compound & space group & system & theory & nearest-neighbour P–S distance, charge state +3 [angstrom] & nearest-neighbour P–S distance, charge state +2 [angstrom] & nearest-neighbour P–S distance, charge state +1 [angstrom] & nearest-neighbour P–S distance, charge state 0 [angstrom] & nearest-neighbour P–S distance, charge state -1 [angstrom] \\
\hline
zinc-blende CdS & F-43m & interstitial P & r²SCAN & 2.10 & 2.05 & 2.18 & 2.06 & 2.09 \\